First-principles data

Formula & Space group & System & Functional & Remark & Result \\
\hline
tetragonal PSiTa & No. 129 & - & HSE12s & - & calculated band gap 0.00 eV \\
tetragonal ordered AlP0.4As0.6 & No. 119 & - & GFN1-xTB (tight binding) & without LO-TO splitting & highest phonon wavenumber at q = 0 (without LO–TO splitting) 410 cm⁻¹ \\
orthorhombic CrTaW5 & No. 42 & - & MACE-MPA-0 (machine-learned potential) & - & mean atomic volume 15.8 Å³/atom \\
cubic F3InNi & No. 221 & - & DFT (LDA) & - & magnetic moment per atom 0.00 Bohr magnetons per atom \\
hexagonal CoCuP2Sr2 & No. 187 & - & PET-OMat-S (machine-learned potential) & - & lowest ω_opt(Γ) (< 0 if imaginary) 91.18 cm⁻¹ \\
Zn2CdHg4STe6 & Cm & - & DFT-r2SCAN & doubtful: the gap is so narrow that the bands may be inverted & directional harmonic mean hole mass ⟨1/mh*⟩⁻¹ 0.072 m_e \\
tetragonal Fe8MnPd4Pt3 & No. 99 & on the lattice of MnFe8Co3Pd4 & DFT-r2SCAN & doubtful & compression modulus 252 GPa \\
cubic Li4ScSn & No. 216 & - & DFT (LDA) & - & calculated band gap 0.00 eV \\